First-principles data

Q: What does r2SCAN meta-GGA give for fluorine incorporated on the oxygen sublattice (FO) in monoclinic zirconium oxide (3-fold O site, q = +1)?
A: The off-centre shift of fluorine relative to the lattice site is 0.06 Å.

Q: What does r2SCAN meta-GGA give for F on P's site in zinc-blende BP (F-43m) (charge +1, 1 unpaired electron, F relaxed off the site)?
A: The off-centre shift of fluorine relative to the lattice site is 0.54 Å.

Q: What does r2SCAN meta-GGA give for fluorine incorporated on the arsenic sublattice (FAs) in zinc-blende boron monoarsenide (uncharged defect, fluorine relaxed away from the ideal site)?
A: The off-centre shift of fluorine relative to the lattice site is 0.73 Å.